DFT results

Task: estimate the PBEsol result for CoSiO3 in Pmma.
Answer: calculated energy gap 0.00 eV

Q: What does HSE06 give for Rb₂TeS₂ in #36 (biaxially strained by +3% in the (001) plane, cell otherwise fixed)?
A: The calculated energy gap is 1.96 eV.

Q: What does LDA give for BeZn2CdSe4 in P-42m?
A: The calculated energy gap is 1.22 eV.

Q: What does HSE06 give for Fe₃As₂ in #164 (lattice fixed to that of Ru₃As₂)?
A: The calculated energy gap is 0.00 eV.

Q: What does HSE06 give for TiAu₅ in #65?
A: The calculated energy gap is 0.00 eV.

Q: What does DD-r2SCANH+SOC give for HfZr₂Se₆ in #162?
A: The calculated energy gap is 0.97 eV.

Task: estimate the CAM-B3LYP+SOC result for NaBrF₂ in #194.
Answer: calculated energy gap 6.12 eV

Q: What does HSE06 give for Mo6RhNi in Pm-3?
A: The calculated energy gap is 0.00 eV.

Task: estimate the HSE06 result for BaLuO₆I in #149 (+1% (0001) biaxial strain).
Answer: calculated energy gap 4.19 eV

Q: What does HSE06 give for MgIn₅O₈ in #216?
A: The calculated energy gap is 0.00 eV.

Q: What does HISS give for NiAlSb in #216?
A: The calculated energy gap is 0.00 eV.

Task: estimate the HSE06 result for ZnAl₂Se₃Te in #1.
Answer: calculated energy gap 2.77 eV

Task: estimate the BEEF-vdW result for Ba2LaNbO6 in I4/m.
Answer: calculated energy gap 3.15 eV

Q: What does HSE06 give for Pb3SrO4 in Cmmm?
A: The calculated energy gap is 0.52 eV.

Task: estimate the optB86b-vdW result for W₃VCN in #44 (-3% (010) biaxial strain).
Answer: calculated energy gap 0.00 eV

Q: What does LDA give for SiB in #160?
A: The calculated energy gap is 0.00 eV.